compound & symmetry & functional & theoretical band gap E$_{g}$ [eV] \\
\hline
Y$_{2}$Ir$_{3}$ZnGe$_{4}$ & P$\bar{4}$m2, no. 115 & r²SCAN & 0.00 \\
C$_{17}$H$_{18}$N$_{2}$O & P2$_{1}$, no. 4 & HSE06 & 5.02 \\